First-principles data

When Zn<sub>Na</sub> (11-fold site) in hexagonal Na<sub>3</sub>Sb (1 in 18) is calculated with PBEsol, the substitution energy is 1.4 eV.